Calculated properties

We ran r²SCAN on trigonal V2BaSiO8 (P-3) and found that its bulk modulus of elasticity is 40.4 GPa.
We ran r²SCAN on tetragonal NbBa2O4 (I4/mmm) and found that its bulk modulus of elasticity is 122 GPa.
We ran r²SCAN on tetragonal RhMg3Sc4 (P4/mmm) and found that its bulk modulus of elasticity is 54.1 GPa.
We ran r²SCAN on monoclinic Pb4Zn2Si3O15S (P2_1) and found that its bulk modulus of elasticity is 53.8 GPa.
We ran r2SCAN+rVV10 on C6H16I4N2Pb (P21/c) and found that its bulk modulus of elasticity is 12.6 GPa.
We ran r²SCAN on Ag3ClF2 (Pmmn) and found that its bulk modulus of elasticity is 55.8 GPa.
When BaSrZn2 (R3m) is calculated with r2SCAN+rVV10, the bulk modulus of elasticity is 15.4 GPa.
When orthorhombic PtRhLa2Si4 (Amm2) is calculated with r²SCAN, the bulk modulus of elasticity is 115 GPa.
When orthorhombic Ba6P3O (Cmc2_1) is calculated with r2SCAN+rVV10, the bulk modulus of elasticity is 29.8 GPa.
When antiperovskite Co4N is calculated with r²SCAN, the bulk modulus of elasticity is 229 GPa.
We ran r²SCAN on monoclinic AgAs3O8 (C2/m) and found that its bulk modulus of elasticity is 20.0 GPa.
When cubic InCo4Zr (F-43m) is calculated with r²SCAN, the bulk modulus of elasticity is 142 GPa.
We ran r²SCAN on rhombohedral VTi3S6 (R-3) and found that its bulk modulus of elasticity is 67.7 GPa.
We ran r²SCAN on orthorhombic HfMgO3 (Pnma) and found that its bulk modulus of elasticity is 180 GPa.
When Sc3NiAl2C (Fd-3m) is calculated with r²SCAN, the bulk modulus of elasticity is 122 GPa.
When rhombohedral BiScB2O6 (R-3) is calculated with r²SCAN, the bulk modulus of elasticity is 144 GPa.
We ran r2SCAN+rVV10 on orthorhombic CdCa2Sb2 (Pnma) and found that its bulk modulus of elasticity is 34.1 GPa.
We ran r²SCAN on CaMgNbO4F (C2/c) and found that its bulk modulus of elasticity is 78.3 GPa.
When monoclinic W2CuTmO8 (P2/c) is calculated with r²SCAN, the bulk modulus of elasticity is 105 GPa.
We ran r²SCAN on Ti4NbRu (C2/m) and found that its bulk modulus of elasticity is 152 GPa.
When orthorhombic RhCdHoO4 (Imma) is calculated with r²SCAN, the bulk modulus of elasticity is 129 GPa.
We ran r²SCAN on Sc7C2Cl10 (C2/m) and found that its bulk modulus of elasticity is 33.8 GPa.
When orthorhombic SnGa2O4 (Ama2) is calculated with r²SCAN, the bulk modulus of elasticity is 59.5 GPa.
When Sc2Ti2C3 (C2/m) is calculated with r²SCAN, the bulk modulus of elasticity is 153 GPa.
When monoclinic Al2Cu2Te3S (C2) is calculated with r2SCAN+rVV10, the bulk modulus of elasticity is 65.0 GPa.
We ran r²SCAN on trigonal Al2Tl2Sb2O7 (P-3m1) and found that its bulk modulus of elasticity is 41.9 GPa.
We ran r²SCAN on rhombohedral ZrNbP3O12 (R3c) and found that its bulk modulus of elasticity is 75.9 GPa.
When Ba2Sc2Sb2S (I4/mmm) is calculated with r2SCAN+rVV10, the bulk modulus of elasticity is 42.0 GPa.
We ran r²SCAN on orthorhombic AlCr5Nb6 (Immm) and found that its bulk modulus of elasticity is 160 GPa.
When tetragonal Ga3Ir4V (I4/mmm) is calculated with r²SCAN, the bulk modulus of elasticity is 253 GPa.
We ran r²SCAN on monoclinic ZrCa2Si4O12 (P2_1/m) and found that its bulk modulus of elasticity is 91.2 GPa.
We ran r²SCAN on monoclinic AgP3O8 (C2/m) and found that its bulk modulus of elasticity is 26.3 GPa.